Computed values

r2SCAN+rVV10 gives monoclinic thallium silver mercury bromide (Tl₂AgHg₂Br₈) (space group #12) a mean Bader effective charge QB of Tl of 0.72 e, a mean Bader effective charge QB of Ag of 0.61 e, a mean Bader effective charge QB of Hg of 0.71 e and a mean Bader effective charge QB of Br of -0.43 e.

DFT (r2SCAN) predicts that monoclinic NdSmO₄ (space group #8) has an E_f of -3.1 eV per atom.

r2SCAN+U+rVV10 shifted to the HSE06 gap predicts that RbTlCo2Br8 (space group P-1) has a n∞ of 2.15, an optical permittivity ε_opt of 4.61, a real refractive index (589 nm) of 2.27, a long-wavelength birefringence of 0.051, a Δn at 589 nm of 0.624 and a direct absorption edge (α = 1 μm⁻¹) of 1.75 eV.

DFT (r2SCAN) predicts that Ba5In2Al3Sn (space group P-6m2) has a wavelength of the reflectance dip of 520 nm and a dip reflectivity R_dip of 44 %.

DFT (r2SCAN) predicts that tetragonal calcium nickel rhodium arsenide (Ca₂Ni₃RhAs₄) (space group #115) has a cell volume per atom of 17 Å3/atom.

DFT (r2SCAN) predicts that FePdAu (space group I4mm) has an on-site magnetic moment m_Fe of 3.30 μB, an on-site magnetic moment m_Pd of 0.28 μB and an on-site magnetic moment m_Au of 0.05 μB.

DFT (r2SCAN) predicts that tetragonal La-Zn-Ga compound La₂Zn₃Ga₅ (space group #115) has an elastic modulus c11 of 121 GPa, an elastic modulus c12 of 43.5 GPa, an elastic modulus c13 of 61.4 GPa, an elastic modulus c33 of 121 GPa, an elastic modulus c44 of 51.5 GPa and an elastic modulus c66 of 46.1 GPa.

r2SCAN+U shifted to the HSE06 gap gives monoclinic sodium lead manganese fluoride (NaPb₂MnF₁₁) (space group #12) a theoretical absorption threshold measured from the band-gap energy of 0.30 eV, a direct absorption edge (α = 10 μm⁻¹) of 2.19 eV, a 589 nm absorption coefficient due to k-conserving transitions of 6.4 per μm and an ideal solar cell efficiency η (thickness L = 0.5 μm, direct absorption) of 23.9 %.

DFT (r2SCAN) gives orthorhombic Mn-Ru compound Mn₃Ru (space group #63) an elastic modulus c44 of 23.9 GPa, an elastic modulus c55 of 78.2 GPa and an elastic modulus c66 of 82.6 GPa.

r2SCAN+rVV10 predicts that triclinic Ag₃C₂O₆ (space group #2) has an effective mass of electrons of 1.20 m0.

r2SCAN+rVV10 shifted to the HSE06 gap predicts that tetragonal SnRb₂Br₂F₄ (space group #139) has a n∞ of 1.62, an optical permittivity ε_opt of 2.63, a real refractive index (589 nm) of 1.64, a long-wavelength birefringence of 0.115, a Δn at 589 nm of 0.130 and an Abbe number Vd of 43.

DFT (r2SCAN) gives orthorhombic V-Ir-Ga compound VIrGa (space group #63) a net magnetization of 0.0 μB per atom.